Compound & Symmetry & System & Theory & Remark & Result \\
\hline
alpha-quartz silicon(IV) oxide & #154 & Zr-for-Si substitution paired with a H interstitial ($\mathrm{Zr_{Si}}$–$\mathrm{H_{i}}$), overall spin moment 1 μB when the defect charge is 0, 0 μB when it is -1, metastable arrangement when it is -1 & r2SCAN & one charge is never the lowest (negative U); one vibration describes it poorly; such barriers missed their lab check, and real ones can be far lower & E$_b$,n (classical, CC diagram, q = 0 before capture) 0.19 eV; electron capture barrier from Marcus theory (initial charge state 0) 0.05 eV; classical hole trapping barrier from configuration-coordinate potential energy curves, defect charge -1 before capture 1.72 eV; hole capture barrier from Marcus theory (initial charge state -1) 0.36 eV \\
CdTe (cadmium(II) telluride) & - & Pd-for-Cd substitution (PdCd), total magnetic moment 3 μB for q = +1 and 2 μB for q = 0 & HSE06 & from an extrapolated curve; such barriers missed their lab check, and real ones can be far lower & E$_b$,n (classical, CC diagram, q = +1 before capture) 1.35 eV \\
beta-trisilicon tetranitride & - & Al-for-Si substitution paired with a H interstitial ($\mathrm{Al_{Si}}$–$\mathrm{H_{i}}$), overall spin moment 0 μB when the defect charge is 0, 1 μB when it is -1, metastable arrangement when it is -1 & r2SCAN & one charge is never the lowest (negative U); one charge would lose its carrier to a band; from an extrapolated curve; such barriers missed their lab check, and real ones can be far lower & E$_b$,n (classical, CC diagram, q = 0 before capture) 0.36 eV; electron capture barrier from Marcus theory (initial charge state 0) 0.39 eV; hole capture barrier from Marcus theory (initial charge state -1) 2.03 eV \\
Si (elemental silicon) & - & substitutional Zn atom paired with a C interstitial ($\mathrm{Zn_{Si}}$–$\mathrm{C_{i}}$), overall spin moment 0 μB when the defect charge is 0, 1 μB when it is -1, metastable arrangement when it is -1 & HISS & it has rearranged away from the named sites; the same atoms are lower as another defect; one charge would lose its carrier to a band; such barriers missed their lab check, and real ones can be far lower & E$_b$,n (classical, CC diagram, q = 0 before capture) 0.05 eV \\
monoclinic ZrO2 & P21/c & Mg on Zr's site, net spin 1 μB at charge +1 and 0 μB at charge 0 & DD-r2SCAN & the same atoms are lower as another defect; such barriers missed their lab check, and real ones can be far lower & E$_b$,n (classical, CC diagram, q = +1 before capture) 1.92 eV \\
wurtzite GaN & P63mc & S on N's site next to Sn on Ga's site, net spin 0 μB at charge +2 and 1 μB at charge +1, in a metastable form at charge +2 & HISS & the pair isn't bound at some charges; such barriers missed their lab check, and real ones can be far lower & classical hole trapping barrier from configuration-coordinate potential energy curves, defect charge +1 before capture 2.38 eV \\
rutile titanium(IV) oxide & - & Ir-for-Ti substitution (IrTi), total magnetic moment 3 μB for q = +2 and 2 μB for q = +1 & HSE06 & depends on the cell's size; from an extrapolated curve; such barriers missed their lab check, and real ones can be far lower & E$_b$,n (classical, CC diagram, q = +2 before capture) 0.70 eV \\
zinc-blende ZnS & #216 & Cr-for-Zn substitution (CrZn), total magnetic moment 4 μB for q = 0 and 5 μB for q = -1 & r2SCAN & the carrier changes its orbital on the way; such barriers missed their lab check, and real ones can be far lower & E$_b$,n (classical, CC diagram, q = 0 before capture) 0.10 eV; electron capture barrier from Marcus theory (initial charge state 0) 0.11 eV \\
CuAu-I ordered In$_{0.5}$Ga$_{0.5}$As & #115 & Rh-for-Ga substitution (RhGa), total magnetic moment 1 μB for q = +1 and 2 μB for q = 0 & r2SCAN & the spin is unsure; from an extrapolated curve; such barriers missed their lab check, and real ones can be far lower & classical hole trapping barrier from configuration-coordinate potential energy curves, defect charge 0 before capture 0.03 eV \\
GaAs (gallium monoarsenide) & - & Zn-for-Ga substitution paired with an As monovacancy (ZnGa–VAs), overall spin moment 0 μB when the defect charge is 0, 1 μB when it is -1, metastable arrangement when it is 0 & r2SCAN & one charge is never the lowest (negative U); such barriers missed their lab check, and real ones can be far lower & E$_b$,n (classical, CC diagram, q = 0 before capture) 0.06 eV; electron capture barrier from Marcus theory (initial charge state 0) 0.04 eV \\
α-Al2O3 & R-3c & As on Al's site, net spin 1 μB at charge -3 and 0 μB at charge -4, in a metastable form at charge -4 & DD-r2SCAN & one charge is never the lowest (negative U); an unsure charge correction; such barriers missed their lab check, and real ones can be far lower & E$_b$,n (classical, CC diagram, q = -3 before capture) 0.01 eV; electron capture barrier from Marcus theory (initial charge state -3) 0.01 eV \\
3C-carborundum & #216 & interstitial C ($\mathrm{C_{i}}$), total magnetic moment 0 μB for q = +2 and 1 μB for q = +1 & r2SCAN & the carrier changes its orbital on the way; from an extrapolated curve; such barriers missed their lab check, and real ones can be far lower & E$_b$,n (classical, CC diagram, q = +2 before capture) 0.12 eV \\